First-principles data

## hexagonal ZnPdSr (space group P6̄m2, No. 187)
HSE06 results
calculated band gap E_g: 0.00 eV

## cubic Mg₃VSe₄ (space group P4̄3m, No. 215)
PBEsol results
lowest zone-centre optic mode frequency (negative when imaginary): 62.81 cm^-1

## rhombohedral AgSr₂P (space group R3̄m, No. 166)
r2SCAN results
heat of formation: -0.77 eV per atom

## Ti2GaN (space group P63/mmc)
PET-OMAD-S (machine-learned potential) results
atomic volume: 12.6 Å^3/atom

## trigonal ScRbGeBr₆ (space group P312, No. 149)
PBEsol results
elastic stiffness c33: 11.78 GPa
elastic stiffness c44: 5.51 GPa
VRH Poisson's ratio: 0.335
v_L (polycrystal): 2.372 km/s
transverse sound velocity v_t of the polycrystalline aggregate: 1.182 km/s
Debye temperature Θ_D from the average sound velocity: 120.0 K

## orthorhombic Al₂Na₂Po₃Te (space group Fmm2, No. 42)
PBEsol results
remark: doubtful
static ε_r: 18.2

## Zr4Se3S (space group I4mm)
optB88-vdW results
remark: doubtful: it includes the strain energy of another functional's geometry
alloy formation enthalpy from the P4/nmm parent compounds ZrS and ZrSe: 14.14 meV atom⁻¹

## orthorhombic Zn₂CdS₂Te (space group Imm2, No. 44)
RS-DDH+SOC results
calculated minimum direct band gap: 1.577 eV

## alpha-Zr
TPSS results
N(E) within ~0.4 eV of E_F: 1.171 states/eV per atom

## tetragonal ordered CdS₀.₅Se₀.₅ (space group P4̄m2, No. 115), +3% equibiaxial strain in (110)
Stillinger-Weber (force field) results
atomic volume: 27.2 Å^3/atom

## 1T-VSe₂ (space group P3̄m1, No. 164)
r2SCAN results
N(E) within ~0.4 eV of E_F: 0.582 states/eV per atom
spin polarisation in the vicinity of the Fermi level: 78.14 %
maximum local spin moment: 1.294 μ_B

## ScGa5N6 (space group Cm)
PET-OMAD-S (machine-learned potential) results
arithmetic mean of the Voigt and Reuss shear moduli: 79.25 GPa
polycrystalline Young's modulus (Hill): 205.9 GPa
maximum zone-centre vibrational frequency of the computational cell: 652.9 cm^-1
alloy formation enthalpy from the F4̄3m parent compounds GaN and ScN: 29.52 meV atom⁻¹
VRH Poisson's ratio: 0.299
v_L (polycrystal): 7.039 km/s

## AgCuIn (space group I4mm), -1.5% biaxial strain in the (100) plane
r2SCAN results
unit-cell edge length c: 9.259 Å
crystal density: 9.414 g/cm³
mean NN distance: 2.737 Å
minimum distance from In to its nearest neighbors: 2.778 Å
longest In bond length in the first coordination shell: 3.379 Å
out-of-plane strain normal to (100): 3.139 %

## tetragonal Co₂ZrP₂ (space group I4/mmm, No. 139)
r2SCAN results
atomic volume: 12.7 Å^3/atom

## Hf3TaN (space group Pm-3m)
r2SCAN results
heat of formation: -0.76 eV per atom

## MgHg5SSe5 (space group Cm)
r2SCAN results
calculated minimum direct band gap: 0.352 eV